DFT-r2SCAN run on eta2-CuAl (space group C2/m, No. 12) finished: volume increase of the Li-filled structure relative to the unfilled host = 13.8 %, average Li intercalation voltage = -0.02 V, mean lithium binding energy at interstitial sites = -0.02 eV, energy of the Li-filled structure relative to competing phases = 56 meV/atom, magnitude of the volume change per added Li atom = 9.46 Å^3